{"compound": "AlN", "system": "defect pair of substitutional Mg on the Al site and substitutional Mg on the Al site, lowest formation energy configuration for each q", "method": "DD-r2SCAN", "remark": "not checked against measurements", "lowest principal value of the force dipole tensor at defect charge q = -1, Fermi level at the top of the valence band (positive when it dilates the crystal) [eV]": 2.4, "P_2 (principal elastic dipole components ordered P_1 ≤ P_2 ≤ P_3, positive = expansive), q = -1, E_F = E_VBM [eV]": 20.2, "elastic dipole tensor, max. principal value (q = -1, E_F at VBM, > 0 for expansion) [eV]": 20.6}
{"compound": "polar o-phase (Pca21) HfO2 (111) film with 3 layers of metal ions and vacuum on both sides", "system": "polar along c, each face carrying 4 × 2 F in place of 4 O per 45 Å²", "method": "one-shot HSE06 on r2SCAN+rVV10 orbitals and geometries", "remark": "this method missed its lab check; it may have no barrier to the lower form; only metastable; the k-mesh can miss a band edge", "IP (bulk VBM, P⁺ surface) [eV]": 10.12, "ionization energy (IE) from the bulk VBM at the face with negative polarization charge [eV]": 10.76}
{"compound": "a shorted capacitor of wurtzite Zn0.67Mg0.33O (0001) between Zr(0001) electrodes", "system": "8 cation planes thick, ordered alloy with zigzag chains of the rarer cation, hcp Zr strained to fit the film, single domain", "method": "r2SCAN+rVV10", "remark": "not checked against measurements", "average out-of-plane polar displacement of cations relative to anions in the bulk [Å]": 0.61}
{"compound": "C6H6 adsorbed on Si/Ti-terminated Ti5Si3(0001)", "method": "detailed balance with unit sticking on r2SCAN+rVV10//rev-vdW-DF2", "remark": "the same calculation in rev-vdW-DF2 missed its lab check on binding energies; run without spin, with rev-vdW-DF2's change with spin added; the program warned about an electronic state", "common logarithm of the desorption rate coefficient k_des in s⁻¹ at 200 °C": -5.0, "common logarithm of the desorption rate coefficient k_des in s⁻¹ at 300 °C": -1.2, "common logarithm of the desorption rate coefficient k_des in s⁻¹ at 400 °C": 1.4}
{"compound": "α-cristobalite SiO2(101) with 4.9 single Si-OH groups per nm²", "system": "reaction O-Ni(acac)* + HCOOH → O-Ni(O2CH)* + Hacac (co-reactant's ligand exchange; following O-H* + Ni(acac)2 → O-Ni(acac)* + Hacac; the grafted Ni is bonded to one O and one OH of the surface), 1.63 nm² supercell", "method": "r2SCAN+rVV10", "ZPE shift of the forward reaction barrier, from the adsorbed state [eV]": 0.03, "ΔE_ZPE of the TS with respect to the separated reactants [eV]": -0.01, "zero-point correction to E_ads before reaction [eV]": -0.04, "ΔE_ZPE of the overall reaction, from separated reactants to separated products [eV]": -0.01}
{"compound": "AlAs:Cd (F-43m, [Cd] = 1.4×10²¹ cm⁻³, 6.25% of the Al sublattice)", "system": "periodic charge-neutral doping, pristine r2SCAN lattice constants, SOC not included", "method": "HSE06 on r2SCAN geometries", "remark": "not checked against measurements", "Ω_cell × rms hole–dopant matrix element M_kk′ for k and k′ 0.78 Å⁻¹ apart at 0.18 eV from the band edge [eV Å³]": 120}
{"compound": "first transition state in the aqueous oxidation of the Ge-Si bond of Ge(OH)-Si at a corner of a ten-atom cage cut from silicon and capped with H, as on a (111) face, with Si elsewhere (a cluster model of SiGe) by HO2⁻", "system": "3 further explicit waters, etchant at 1 mol/L, multistep oxidation; at this point: Si-O forms", "method": "ωB97M-V/SMD//B3LYP-D4", "Wiberg bond index (WBI) for the Ge-Si bond to the departing group": 0.95, "IAO atomic charge at the Ge centre [e]": 0.34, "IAO charge on the leaving Si [e]": 0.30}
{"compound": "CSi", "space_group": "F-43m, No. 216", "system": "under (110)[1-10] shear, all other stress components relaxed", "method": "DFT (r2SCAN)", "remark": "on a coarse k-mesh that may miss the band edges", "E_g at σ_max(r2SCAN) [eV]": 0.00}
{"compound": "adsorbate-free InAs(110)", "system": "band of the antisymmetric Si-C stretch of CH3 bonded to Si (mixed with the rock of CH3 bonded to Si; one mode per cell) at the reacting site after the step SiMe3(NMe2) → SiMe3* + NMe2*, 1.6 nm² surface cell", "method": "DFT-PBEsol", "remark": "not checked against measurements; the product may have lower forms", "integrated IR absorption intensity per cell, polarised along the surface normal [km/mol]": 0.2}
{"compound": "product complex of the gas-phase protolysis Ta(N(CH3)2)5 + N2H4 → Ta(N(CH3)2)4(NH2NH) + HN(CH3)2", "system": "multiplicity = 1", "method": "PBE0-D3(BJ)//ωB97X-D3(BJ)", "remark": "not checked against measurements", "298 K enthalpy referenced to the isolated reactants [kJ/mol]": -55.3}
{"compound": "gaseous Ga(AsH3)", "system": "name: (arsine)gallium", "method": "binary-encounter-Bethe (BEB) theory on G0W0 levels//ωB97X-D3(BJ)", "remark": "not checked against measurements", "Maxwellian electron-impact ionization rate coefficient at T_e = 2 eV [m³/s]": 2.6e-15, "Maxwellian electron-impact ionization rate coefficient at T_e = 3 eV [m³/s]": 9.6e-15, "Maxwellian electron-impact ionization rate coefficient at T_e = 5 eV [m³/s]": 3.3e-14, "Maxwellian electron-impact ionization rate coefficient at T_e = 10 eV [m³/s]": 1.1e-13}
{"compound": "amorphous form of InGaZnO4", "system": "O atom (bonded to 1 In and 3 Zn; 3.47 Å from the defect) at an O vacancy holding one H (charge -1; as H on metal; the missing O was bonded to 2 Ga and 1 Zn; nearest metals Ga at 1.4 Å, Zn at 1.9 Å, Ga at 2.3 Å, Ga at 3.0 Å and Zn at 3.4 Å)", "method": "LAK on r2SCAN geometries", "remark": "such values missed their lab check; a learned potential made the glass; it may ionize in a larger cell; metals trap two of the electrons, and in HSE06 such forms are almost never as stable as charge +1", "nuclear quadrupole coupling constant C_Q of ¹⁷O [MHz]": -2.72}